Calculated properties

DFT-PBE predicts that SrZrCo4Ge4 (C2/m) (+2.25% biaxial strain in the (010) plane, other dimensions held) has a DOS within ~0.2 eV of E_F of 0.678 states/eV per atom.
MACE-MPA-0 (machine-learned potential) gives CoCu (R-3m) (-0.75% uniaxial strain along [11-20]) a V/N of 11.4 Å3/atom.